HSE06 hybrid DFT gives the (001) surface of Ba2HfS4 (I4/mmm) (terminated by S over Ba, from the bulk band edges) an ionization potential (IP) of 4.93 eV.
r2SCAN meta-GGA gives the (11-20) surface of Cu2Al3 (P-3m1) (terminated by Cu2Al3 over Cu2Al3) a Δz of surface Cu (positive away from the slab center) of 0.02 angstrom.
HSE06 hybrid DFT gives the (11-1) surface of Ba3Al2S6 (C2/c) (terminated by BaS over S, from the bulk band edges) an E_vac − E_CBM of 1.50 eV.
r2SCAN with HSE06 band edges gives a substitutional Cl impurity at the O site (Cl_{O}) in TaVO5 (P21/c) (Wyck. 4e, frac. coords 0.42 0.24 0.55, defect's lowest-energy growth limit) (remark: further charges may be stable) an E_f(q = +1, EF = E_VBM) of -1.76 eV and an E_f(q = 0, EF = E_VBM) of 1.09 eV.